DFT (PBE) run on Lu5Pt2Sn (space group No. 140), hydrogen interstitial (H_i) finished: binding energy of one added H atom = 1.00 eV, volume that one added H atom takes up = -0.2 Å³, change of the cell's net moment with one H atom added = 0.00 μB
r2SCAN meta-GGA run on YPd5Al2 (space group No. 139), hydrogen interstitial (H_i) finished: binding energy of one added H atom = -0.24 eV, volume that one added H atom takes up = 4.3 Å³, change of the cell's net moment with one H atom added = 0.00 μB
r2SCAN meta-GGA run on PrAgAl3 (space group I4mm), interstitial H (remark: 4f moments left out) finished: binding energy of one added H atom = -0.31 eV, volume that one added H atom takes up = 2.1 Å³, change of the cell's net moment with one H atom added = 0.00 μB
BEEF-vdW run on CaPd3 (space group No. 221), hydrogen interstitial (H_i) finished: binding energy of one added H atom = 0.27 eV, volume that one added H atom takes up = 2.3 Å³, change of the cell's net moment with one H atom added = 0.00 μB
r2SCAN meta-GGA run on Y6Pd7 (space group R-3), interstitial H finished: binding energy of one added H atom = 0.39 eV, volume that one added H atom takes up = -1.4 Å³, change of the cell's net moment with one H atom added = 0.00 μB
r2SCAN meta-GGA run on Dy5Pd2Cd (space group No. 140), hydrogen interstitial (H_i) (remark: 4f moments left out) finished: binding energy of one added H atom = 1.22 eV, volume that one added H atom takes up = -0.2 Å³, change of the cell's net moment with one H atom added = -1 μB
r2SCAN meta-GGA run on ErNi3Al9 (space group R32), interstitial H (remark: 4f moments left out) finished: binding energy of one added H atom = -0.11 eV, volume that one added H atom takes up = 1.1 Å³, change of the cell's net moment with one H atom added = 0.00 μB
r2SCAN meta-GGA run on Ni3Ti-type ZrPd3, hydrogen interstitial (H_i) finished: binding energy of one added H atom = -0.47 eV, volume that one added H atom takes up = 4.2 Å³, change of the cell's net moment with one H atom added = 0.00 μB
r2SCAN meta-GGA run on LaCu2 (space group P6/mmm), interstitial H finished: binding energy of one added H atom = 0.30 eV, volume that one added H atom takes up = 2.7 Å³, change of the cell's net moment with one H atom added = 0.00 μB
r2SCAN meta-GGA run on Sc2Zr3Pt3 (space group No. 63), hydrogen interstitial (H_i) finished: binding energy of one added H atom = 0.97 eV, volume that one added H atom takes up = 0.0 Å³, change of the cell's net moment with one H atom added = 0.00 μB
r2SCAN meta-GGA run on NbRhSn (space group No. 216), hydrogen interstitial (H_i) finished: binding energy of one added H atom = -1.24 eV, volume that one added H atom takes up = 3.1 Å³, change of the cell's net moment with one H atom added = 0.00 μB
r2SCAN meta-GGA run on PrHoAl4 (space group No. 216), hydrogen interstitial (H_i) (remark: 4f moments left out) finished: binding energy of one added H atom = -0.11 eV, volume that one added H atom takes up = 3.3 Å³, change of the cell's net moment with one H atom added = 0.00 μB